First-principles data

| formula | space group | system | functional | surface energy [J/m2] |
|---|---|---|---|---|
| Ba$_{3}$Au$_{4}$Al$_{4}$ | Immm | (114) surface | r2SCAN | 0.7 |
| alpha-aluminium trifluoride | R$\bar{3}$c | (11$\bar{2}$0) surface | r2SCAN | 1.1 |